Q: What does PBE give for the (11-20) surface of TaWC (P3m1) (6.1 Å film) (remark: doubtful: it includes the strain energy of another functional's geometry)?
A: The surface energy is 3.58 J/m².